intermediate of the gas-phase protolysis Pt(CH3)2CpCl + HCl → Pt(CH3)CpCl2 + CH4, singlet, whose only reacting bonds are the old Pt-C and the new H-C by ωB97X-D3(BJ) -> H–C distance (bond formed in the reaction) 1.16 angstrom, Mayer bond order of the H–C bond formed in the reaction 0.69
post-reaction complex of the gas-phase protolysis Co(CH2CHCH2)(CO)3 + HN(CH3)2 → Co(N(CH3)2)(CO)3 + CH3CHCH2, singlet by ωB97X-V -> H–C distance (bond formed in the reaction) 1.10 angstrom, Mayer bond order of the H–C bond formed in the reaction 0.96